Formula, Symmetry, System, Method, Remark, Isotropic hf interaction constant a of ⁶⁹Ga [MHz], Axial hyperfine coupling constant b of ⁶⁹Ga (with A∥ = a + 2b) [MHz]
wurtzite GaN, P63mc, "Zn on Ga's site, charge 0, spin 1/2, about Cs symmetry, nucleus: Ga with 4 N at 1.93 to 1.95 Å, 1.95 Å from the atom with the most spin", PBEsol on HSE06 geometries, the isotropic part lacks core polarization, -37.0, 1.21
gallium arsenide, -, "oxygen incorporated on the arsenic sublattice paired with a gallium-site vacancy, charge -1, spin 1/2, about Cs symmetry, nucleus: Ga with 4 As at 2.43 to 2.48 Å, 2.43 Å from the atom with the most spin, mean of 2 alike", DFT-HSE06, "rough, as it's sensitive to the k-mesh; the isotropic part lacks core polarization", -34.4, 2.28
beta-Ga2O3, C2/m, "Al on Ga's site next to a vacancy of Ga, charge -1, spin 1, on the Ga site with 4 O at a mean 1.84 Å and the Ga site with 4 O at a mean 1.84 Å, about C2h symmetry, nucleus: Ga with 6 O at 1.92 to 2.11 Å, 3.46 Å from the atom with the most spin, mean of 2 alike", r²SCAN on HSE06 geometries, the isotropic part lacks core polarization; in a test radical the isotropic part was over 25% off the all-electron value, -1.79, 0.21
monoclinic IGZO, #10, "osmium incorporated on the gallium sublattice, Ga and Zn ordered in rows, charge +3, spin 1, about Cs symmetry, nucleus: Ga with 4 O at 1.83 to 1.93 Å, 3.28 Å from the atom with the most spin", r²SCAN on HSE06 geometries, the isotropic part lacks core polarization; in a test radical the isotropic part was over 25% off the all-electron value, 21.5, 1.64